Simulation summary

Co2RuPd in P21/m by PET-OMat-S (machine-learned potential) => volume 12.9 Å³/atom
YRu$_2$BP in #63 by HISS => volume 14.6 Å³/atom
KHf$_2$PbO$_6$ in #15 by MACE-MPA-0 (machine-learned potential) => volume 18.1 Å³/atom
Ni$_3$AuSn$_2$ in #191, P6/mmm order with 33% unlike pairs by r2SCAN => volume 16.5 Å³/atom